Simulation summary

Q: What does DFT-r2SCAN give for hexagonal Be3Ti2Ge (space group P6_3/mmc) (remark: the magnetic order is undecided)?
A: The magnetic moment is 0.3 Bohr magnetons per atom.

Q: What does Boltzmann equation in r²SCAN+U give for Cu3AsO3 (space group R3c) (temperature: 300)?
A: The mean phonon Γ/ω (r2SCAN+U, 300 K) is 10.8 %.

Task: estimate the r²SCAN+rVV10 result for cubic SnSc4Sb3 (space group Pm-3m).
Answer: E_form -1.0 eV/atom

Q: What does DFT-r2SCAN give for tetragonal Al2MgSe4 (space group I-42m)?
A: The electronic contribution to the dielectric constant from r2SCAN is 5.01.

Q: What does r²SCAN with the coupling to phonons give for ZrGe3 (space group Cmcm)?
A: The r2SCAN Sommerfeld coefficient is 3.50 mJ/(mol K²).

Task: estimate the Boltzmann equation in r²SCAN result for hexagonal Mg3N2 (space group P6_3/mmc) (temperature: 300).
Answer: Tr(κL)/3 (r2SCAN, T = 300 K) 11.7 W/(m K), 300 K lattice thermal conductivity (LTC) in the lowest-κ direction from r2SCAN Boltzmann transport calculations 10.09 W/(m K), κph anisotropy ratio (max/min, 300 K, r2SCAN-BTE) 1.49, average phonon linewidth-to-frequency ratio at room temperature from the Boltzmann transport equation with r2SCAN 2.45 % and ratio of coherence conductivity κc to total lattice thermal conductivity κL at room temperature (BTE with the r2SCAN functional) 4.09 %

Task: estimate the Boltzmann equation in the hybrid HSE06 result for orthorhombic IrRhMgS4 (space group Imma) (temperature: 300).
Answer: average κL at room temperature (HSE06, BTE) 30.51 W/(m K), smallest principal value of the HSE06 BTE lattice thermal conductivity tensor at room temperature 28.14 W/(m K), lattice thermal conductivity anisotropy ratio κ_max/κ_min at room temperature (BTE, HSE06) 1.22, mean ratio of phonon linewidth to phonon frequency at room temperature from the Boltzmann equation with HSE06 force constants 0.36 % and relative coherence contribution to the lattice thermal conductivity at room temperature (BTE, HSE06) 0.39 %

Q: What does DFT-HSE06 give for CsHgSb (space group I4/mmm)?
A: The computed Eg^dir is 1.22 eV and the computed band gap with SOC is 0.76 eV.